Task: estimate the r2SCAN result for an O atom (bonded to 3 In and 1 Ga; 2.47 Å from the defect) at interstitial H (charge +1; as a hydroxyl; nearest metals Ga at 2.3 Å, Zn at 2.4 Å, Zn at 2.6 Å, In at 2.8 Å and In at 2.8 Å) in amorphous form of InGaZnO$_{4}$ (remark: such values missed their lab check; a learned potential made the glass; includes a lasting rearrangement of the glass).
Answer: ¹⁷O quadrupolar coupling constant C_Q 2.25 MHz and electric field gradient asymmetry parameter 0.46